First-principles data

Experiment gives GaAs (phase not stated) a band gap of 1.43 eV (low-temperature grown). Within GW (G0W0@PBE), WZ gallium monoarsenide (at 2 GPa) is found to have a computed bandgap of 1.08 eV.
Within LAK, CdHg₄S₅ (R3m, #160) is found to have a computed bandgap of 0.35 eV.
YInF6 (P4/mmm) was studied in r²SCAN, where its computed bandgap equals 5.36 eV.
Within TPSS, NaScN2I2 (P4/mbm) is found to have a computed bandgap of 0.00 eV.